Computed values

Crystal	Symmetry	System	Functional	Remark	Result
free-standing (111) slab of cubic (Fm-3m) HfO$_{2}$ with 4 cation layers	-	clean surface, symmetry-constrained	one-shot HSE06 on r2SCAN+rVV10 orbitals and geometries	not checked against measurements; keeps its phase only while its symmetry is held	surface formation energy (mean of both faces) 0.98 J/m²; energy with respect to the bulk monoclinic (P21/c) phase 574.9 meV per cation
rhombohedral barium titanate	-	gallium atom occupying a titanium lattice site	DD-RSH-CAM	this method missed its lab check	lowest charge state that is stable -1 e
indium-doped tetragonal ZrO$_{2}$ (space group P42/nmc) with In on 12.5% of its cation sites and compensating vacancies on 3.12% of its O sites	-	no applied stress, one SQS realization with cell contents Zr$_{28}$In$_{4}$O$_{62}$	HSE	not checked against measurements	calculated band gap E$_{g}$ (counting any defect levels) 4.89 eV
clean (110) facet of Mo	-	reaction MoO2Cl2 → MoO2Cl* + Cl* at a full inhibitor layer of pyrrole (bound by pyrrole → C4H4N* + ½ H2; 4.6 per nm²), simulation cell cross-section 1.54 nm²	r2SCAN+rVV10	not checked against measurements; other bonds change too; the inhibitors move aside, over an unknown barrier	energy of the adsorbed products relative to the separated reactants -1.36 eV
dissociative electron capture by gaseous AlF$_{2}$(NH$_{2}$) to form the AlF$_{2}$⁻ anion and neutral NH$_{2}$	-	-	B2GP-PLYP-D3(BJ)//ωB97X-D3(BJ)	not checked against measurements	E$_{th}$ (thermochemical, 0 K) 2.68 eV
Ru(0001), with a quarter layer of O in hcp hollows (2×2)	-	C atom (in CH3O3S; bonded to 3 H and S) of reacted MeSO3H (split into CH3O3S (on Ru) and H (on O)), coverage 0.99 per nm²	PBEsol ΔSCF on r2SCAN+rVV10 geometries	its lab check passed, but had no case like this; other products may be lower; the hole is probably overscreened in this small cell	C 1s BE (vs. E$_{F}$, one-point calibration to experiment) 286.32 eV
non-crystalline In-Zn oxide of metal composition In:Zn = 5:1	-	O atom (neighbours In at 2.09 Å (which has 5 O), In at 2.17 Å (6 O), In at 2.22 Å (5 O); 3.27 Å from the defect) at an O vacancy (charge +1; the missing O was bonded to 3 In; nearest metals In at 2.3 Å, In at 2.4 Å, In at 2.8 Å, In at 3.0 Å and In at 3.2 Å)	HSE06 on r2SCAN geometries	a learned potential made the glass; it may ionize in a larger cell; this form is never the stable one in HSE06	spin-up minus spin-down s-electron count in the atomic PAW sphere 0.006 electrons; atomic p spin population (PAW sphere) 0.046 electrons
an N dangling bond (backed by two Si) with added H near the interface of Si3N4 on Si(001)	-	0.7 Å into the Si from interface 1	HISS	one site in one model; a lower structure may be missing; the same calculation in HSE06 missed its lab check	E(products) − E(reactants) for passivation by atom exchange with molecular H$_{2}$, with ε$_{F}$ at silicon midgap -1.58 eV
amorphous phase of InGaZnO$_{4}$ (270 K/ps quench)	-	In atom (neighbours O at 2.05, 2.11, 2.12, 2.12 and 2.32 Å; nearest metal Zn at 3.23 Å; 2.29 Å from the defect) at an O vacancy (charge +1; the missing O was bonded to 3 In and 1 Ga; nearest metals In at 2.1 Å, In at 2.3 Å, Ga at 2.7 Å, In at 2.8 Å and In at 3.6 Å)	LAK on r2SCAN geometries	a learned potential made the glass; it may ionize in a larger cell; this form is never the stable one in HSE06	spin-up minus spin-down s-electron count in the atomic PAW sphere 0.003 electrons; atomic p spin population (PAW sphere) 0.002 electrons; d component of the site-projected spin magnetisation (PAW sphere) 0.003 electrons
aluminum (Al)	Fm$\bar{3}$m	Mo-H pair (Mo on Al's site and interstitial H), 108 atoms in the defect-free supercell	r²SCAN	not checked against measurements	binding energy of the lowest-energy configuration found (positive = attractive) 0.218 eV
Pt substitutional at the Mo site of freestanding single-layer 2H-MoS$_{2}$	-	-	rev-vdW-DF2	such values missed their lab check	acceptor level (0/−) above E$_{v}$ 1.20 eV; acceptor level (0/−) below E$_{c}$ 0.53 eV; ε(0/-1) − E$_{vac}$ -4.96 eV; double acceptor level (−/2−) above E$_{v}$ 2.26 eV; double acceptor level (−/2−) below E$_{c}$ -0.53 eV; ε(-1/-2) − E$_{vac}$ -3.90 eV
the gas-phase dissociative ionization e⁻ + GeMeCl → GeMe + Cl⁺ + 2 e⁻	-	-	PBE0-D3(BJ)//ωB97X-D3(BJ)	not checked against measurements	E$_{th}$ (thermochemical, 0 K) 17.13 eV
one vanadium atom on an unsupported 1H-WS$_{2}$ monolayer with two neighbouring sulfur vacancies on the upper side	-	-	rev-vdW-DF2 on r2SCAN+rVV10 geometries	not checked against measurements	E$_{b}$(top→bottom) through the sheet, referenced to the landing site 2.95 eV; out-of-plane diffusion barrier across the sheet from the bottom side, from the landing site 1.03 eV
wurtzite gallium nitride	P6$_{3}$mc	complex formed by a germanium atom occupying a gallium lattice site and a hydrogen interstitial defect, spin-polarized, total moment 0 μB at charge state +2 and 1 μB at charge state +1, not the lowest-energy structure but a metastable one at charge state +2	HISS	one charge is never the lowest (negative U); the pair isn't bound at some charges; such values missed their lab check	Franck-Condon photoionization energy for electron release from charge +1 2.78 eV; E$_{em}$ for hole capture at q = +1 (vertical, if radiative) 1.28 eV
one manganese atom on an unsupported 1T-HfSe$_{2}$ monolayer with two selenium vacancies, one on each side, at the closest possible distance	-	-	HSE06+rVV10 on r2SCAN+rVV10 geometries	the same calculation in r2SCAN+rVV10 missed its lab check; the empty opening is metastable	maximum binding energy over all sites, relative to the free atom (positive = bound) 2.40 eV; energy at the global minimum site vs. adatom on the pristine sheet -0.73 eV
adsorbate-free wurtzite ZnO(10$\bar{1}$0)	-	reaction Zn* + SiF4(g) → [1 Si in Zn's place, with 2 F adsorbed]* + ZnF2(g) at a top Zn atom (originally bonded to 3 O), 1.34 nm^2 surface supercell	HSE06-D3(BJ)//r2SCAN+rVV10	not checked against measurements	conversion reaction energy 0.56 eV